Calculated properties

We ran PBEsol on orthorhombic Hf$_3$ZrTi$_4$As$_4$ (Amm2) and found that its heat of formation is -0.99 eV atom⁻¹.

We ran r2SCAN on Ca2YPt9 (C2/m) and found that its electronic density of states near the Fermi level (within about 0.4 eV) is 0.584 states/eV per atom.

We ran AM05 on In substituting for Ni in L12 Ni3Fe (Pm-3m) (16.7% In) and found that its electronic density of states near the Fermi level (within about 0.4 eV) is 1.111 states/eV per atom, its spin polarisation near the Fermi level is -66.53 %, its M$_{tot}$ per cell is 8.272 Bohr magnetons and its highest spin magnetic moment among all atomic sites is 2.745 Bohr magnetons.

We ran LDA on W substituting for Cr in CrAl3 (I4/mmm) (1 in 8) and found that its electronic density of states near the Fermi level (within about 0.4 eV) is 0.463 states/eV per atom, its spin polarisation near the Fermi level is 1.67 %, its M$_{tot}$ per cell is 0.832 Bohr magnetons and its highest spin magnetic moment among all atomic sites is 1.841 Bohr magnetons.

When the (110) face of tetragonal TaRh$_2$Ga (P4/mmm) (thickness t = 8.1 Å) is calculated with vdW-DF2, the work function is 4.79 eV.

We ran r2SCAN on the (001) face of orthorhombic VW$_2$Si$_6$ (C222) (thickness t = 6.4 Å) and found that its nearest-neighbor distance averaged over all atoms is 2.496 Å, its distance between the top and bottom atomic planes of the slab is 4.448 Å and its smallest interatomic separation is 2.427 Å.

When a two-dimensional structure of trigonal Li$_2$TeCl$_6$ (P$\bar{3}$1m) (1 monolayer) is calculated with r2SCAN+D3(BJ)-ATM, the heat of formation is -1.33 eV atom⁻¹.

When neutral interstitial Cu in monoclinic Na$_4$MgSi$_2$Se$_6$ (C2) (26-atom supercell, referenced to the pure elements) is calculated with PET-OMat-S+D3(BJ) (machine-learned potential), the formation energy E$_f$ is 1.46 eV.